Calculated properties

1. fourth transition state in the aqueous cleavage of the Si-B bond of SiF3-BH3⁻ (a cluster model of boron-doped silicon) by OH⁻, 3 further explicit waters, etchant at 1 mol/L, associative path; at this point: Si-B breaks: B3LYP-D4/C-PCM (remark: continuum solvation is poor at so high a charge) Si–B_LG distance (LG: leaving group) 2.538 Å, imaginary frequency magnitude 98 cm-1